Computed values

formula; symmetry; method; mean distance from the P site to its 6 nearest neighbours [Å]
BiP₆; C2/m; GGA-PBEsol; 2.603
BaSrP₄O₁₂; P2/m; GGA-PBEsol; 1.722
TaPV₂O₁₀; Pm; GGA-PBE; 1.915
Ta₂Nb₃P₅; C2/m; r²SCAN; 2.549